gaseous c-C4F8O, name: octafluorotetrahydrofuran
functional: binary-encounter-Bethe (BEB) theory on G0W0 levels//ωB97X-D3(BJ)
remark: this method missed its lab check
peak total electron-impact ionisation cross-section: 15.8 Å²

gaseous SnCl2I, name: dichloroiodotin
functional: binary-encounter-Bethe (BEB) theory on Hartree-Fock orbitals with an ωB97M-V threshold
remark: this method missed its lab check
peak total electron-impact ionisation cross-section: 14.6 Å²

gaseous TaFCl3, name: trichlorofluorotantalum
functional: binary-encounter-Bethe (BEB) theory on G0W0 levels//ωB97X-D3(BJ)
remark: not checked against measurements
peak total electron-impact ionisation cross-section: 15.5 Å²
electron kinetic energy at the ionisation cross-section peak (E$_{peak}$): 74 eV

gaseous Hf(NMe2)3(NSi2H6), name: tris(dimethylamido)(disilylamido)hafnium
functional: binary-encounter-Bethe (BEB) theory on G0W0 levels//ωB97X-D3(BJ)
remark: not checked against measurements
peak total electron-impact ionisation cross-section: 42.0 Å²
electron kinetic energy at the ionisation cross-section peak (E$_{peak}$): 70 eV

gaseous MoOI2, name: diiodooxomolybdenum
functional: binary-encounter-Bethe (BEB) theory on G0W0 levels//ωB97X-D3(BJ)
remark: not checked against measurements
peak total electron-impact ionisation cross-section: 17.0 Å²
electron kinetic energy at the ionisation cross-section peak (E$_{peak}$): 61 eV

gaseous SbH2(OMe), name: dihydrido(methoxo)antimony
functional: binary-encounter-Bethe (BEB) theory on Hartree-Fock orbitals with an ωB97M-V threshold
remark: this method missed its lab check
peak total electron-impact ionisation cross-section: 9.25 Å²

gaseous Hf(OiPr)2, name: diisopropoxohafnium
functional: binary-encounter-Bethe (BEB) theory on G0W0 levels//ωB97X-D3(BJ)
remark: not checked against measurements
peak total electron-impact ionisation cross-section: 26.8 Å²
electron kinetic energy at the ionisation cross-section peak (E$_{peak}$): 72 eV

gaseous GaMe2(NSi2H6), name: (disilylamido)dimethylgallium
functional: binary-encounter-Bethe (BEB) theory on Hartree-Fock orbitals with an ωB97M-V threshold
remark: this method missed its lab check
peak total electron-impact ionisation cross-section: 18.6 Å²

gaseous BrF5, name: bromine pentafluoride
functional: binary-encounter-Bethe (BEB) theory on Hartree-Fock orbitals with an ωB97M-V threshold
remark: this method missed its lab check
peak total electron-impact ionisation cross-section: 7.46 Å²

gaseous (SiH3)2O, name: disiloxane
functional: binary-encounter-Bethe (BEB) theory on Hartree-Fock orbitals with an ωB97M-V threshold
remark: this method missed its lab check
peak total electron-impact ionisation cross-section: 9.23 Å²

gaseous B(SiH3)3, name: tris(silyl)borane
functional: binary-encounter-Bethe (BEB) theory on Hartree-Fock orbitals with an ωB97M-V threshold
remark: this method missed its lab check
peak total electron-impact ionisation cross-section: 15.4 Å²

gaseous SnMe3I, name: iodotrimethyltin
functional: binary-encounter-Bethe (BEB) theory on Hartree-Fock orbitals with an ωB97M-V threshold
remark: this method missed its lab check
peak total electron-impact ionisation cross-section: 18.4 Å²

gaseous BHFCl, name: chlorofluoroborane
functional: binary-encounter-Bethe (BEB) theory on Hartree-Fock orbitals with an ωB97M-V threshold
remark: this method missed its lab check
peak total electron-impact ionisation cross-section: 5.72 Å²

gaseous SiH3(OtBu), name: (tert-butoxy)silane
functional: binary-encounter-Bethe (BEB) theory on Hartree-Fock orbitals with an ωB97M-V threshold
remark: this method missed its lab check
peak total electron-impact ionisation cross-section: 15.6 Å²

gaseous SH(NMe2), name: (dimethylamido)hydridosulfur
functional: binary-encounter-Bethe (BEB) theory on G0W0 levels//ωB97X-D3(BJ)
remark: this method missed its lab check
peak total electron-impact ionisation cross-section: 12.6 Å²

gaseous BMeBr2, name: dibromo(methyl)borane
functional: binary-encounter-Bethe (BEB) theory on G0W0 levels//ωB97X-D3(BJ)
remark: this method missed its lab check
peak total electron-impact ionisation cross-section: 13.4 Å²

gaseous GaMe2(iPr), name: isopropyldimethylgallium
functional: binary-encounter-Bethe (BEB) theory on G0W0 levels//ωB97X-D3(BJ)
remark: this method missed its lab check
peak total electron-impact ionisation cross-section: 19.0 Å²

gaseous BuPO3H2, name: butylphosphonic acid
functional: binary-encounter-Bethe (BEB) theory on G0W0 levels//ωB97X-D3(BJ)
remark: this method missed its lab check
peak total electron-impact ionisation cross-section: 19.5 Å²

gaseous Zr(NEt2), name: (diethylamido)zirconium
functional: binary-encounter-Bethe (BEB) theory on G0W0 levels//ωB97X-D3(BJ)
remark: not checked against measurements; a ground state's spin is unsure
peak total electron-impact ionisation cross-section: 21.7 Å²
electron kinetic energy at the ionisation cross-section peak (E$_{peak}$): 62 eV

gaseous RuO3F2, name: difluorotrioxoruthenium
functional: binary-encounter-Bethe (BEB) theory on G0W0 levels//ωB97X-D3(BJ)
remark: not checked against measurements; spin-contaminated
peak total electron-impact ionisation cross-section: 10.9 Å²
electron kinetic energy at the ionisation cross-section peak (E$_{peak}$): 108 eV

gaseous Ta(OEt), name: ethoxotantalum
functional: binary-encounter-Bethe (BEB) theory on G0W0 levels//ωB97X-D3(BJ)
remark: not checked against measurements
peak total electron-impact ionisation cross-section: 15.0 Å²
electron kinetic energy at the ionisation cross-section peak (E$_{peak}$): 62 eV

gaseous HfCpCl, name: chloro(cyclopentadienyl)hafnium
functional: binary-encounter-Bethe (BEB) theory on G0W0 levels//ωB97X-D3(BJ)
remark: not checked against measurements; a ground state's spin is unsure; spin-contaminated
peak total electron-impact ionisation cross-section: 21.1 Å²
electron kinetic energy at the ionisation cross-section peak (E$_{peak}$): 66 eV

gaseous SnMe2Cl2, name: dichlorodimethyltin
functional: binary-encounter-Bethe (BEB) theory on Hartree-Fock orbitals with an ωB97M-V threshold
remark: this method missed its lab check
peak total electron-impact ionisation cross-section: 15.4 Å²

gaseous GaHMe2, name: hydridodimethylgallium
functional: binary-encounter-Bethe (BEB) theory on G0W0 levels//ωB97X-D3(BJ)
remark: this method missed its lab check
peak total electron-impact ionisation cross-section: 10.2 Å²